Task: estimate the r2SCAN+rVV10 result for h-BN-like Zn₀.₆₇Mg₀.₃₃O with 12.5% Al and 6.25% compensating vacancies on the cation sublattice, constrained to be planar (unstressed, disorder represented by a single Zn₂₃Mg₁₆Al₆O₄₈ quasirandom cell).
Answer: mean Bader charge on Zn atoms 1.31 e, mean Bader charge on Mg atoms 1.74 e, mean Bader charge on Al atoms 2.58 e and mean Bader charge on O atoms -1.53 e

Task: estimate the r2SCAN+rVV10 result for Ga-doped rocksalt ZnO with Ga on 8.33% of cation sites and charge-compensating cation vacancies on 4.17% (unstressed, disorder represented by a single Zn₄₂Ga₄O₄₈ quasirandom cell).
Answer: mean Bader charge on Zn atoms 1.34 e, mean Bader charge on Ga atoms 1.97 e and mean Bader charge on O atoms -1.33 e

Q: What does r2SCAN+rVV10 give for Si-doped rocksalt Zn₀.₆₇Mg₀.₃₃O with Si on 4.17% of cation sites and charge-compensating cation vacancies on 4.17% (unstressed, disorder represented by a single Zn₂₈Mg₁₆Si₂O₄₈ quasirandom cell)?
A: The mean Bader charge on Zn atoms is 1.33 e, the mean Bader charge on Mg atoms is 1.75 e, the mean Bader charge on Si atoms is 3.29 e and the mean Bader charge on O atoms is -1.49 e.

Task: estimate the r2SCAN+rVV10 result for h-BN-like ZnO with 4.17% Si and 4.17% compensating vacancies on the cation sublattice, constrained to be planar (unstressed, disorder represented by a single Zn₄₄Si₂O₄₈ quasirandom cell).
Answer: mean Bader charge on Zn atoms 1.31 e, mean Bader charge on Si atoms 3.29 e and mean Bader charge on O atoms -1.34 e

Task: estimate the r2SCAN+rVV10 result for rocksalt-structured ZnO with 4.17% of its cation sites taken by Li and 4.17% by B (unstressed, disorder represented by a single Zn₄₄Li₂B₂O₄₈ quasirandom cell).
Answer: mean Bader charge on Zn atoms 1.33 e, mean Bader charge on B atoms 2.41 e, mean Bader charge on Li atoms 0.90 e and mean Bader charge on O atoms -1.36 e